Q: What does vdW-DF3-opt1 give for a neutral indium-on-bismuth antisite defect (In_Bi) in trigonal InAuCuBi (#156) (36-atom cell)?
A: The DOS within ~0.4 eV of EF is 0.379 states/eV per atom.

Task: estimate the SG4 result for monoclinic Co2Cu3NiAl6 (#6).
Answer: DOS within ~0.4 eV of EF 0.386 states/eV per atom

Task: estimate the PBEsol result for substitutional silicon on the aluminum site (Si_Al) in hexagonal Sc4AlN3 (#194) (25% Si).
Answer: DOS within ~0.4 eV of EF 0.253 states/eV per atom

Task: estimate the r2SCAN+rVV10+SOC result for substitutional phosphorus on the selenium site (P_Se) (site 6 of 6) in trigonal TaW3Se6Te2 (#156) (1 in 18).
Answer: DOS within ~0.4 eV of EF 0.297 states/eV per atom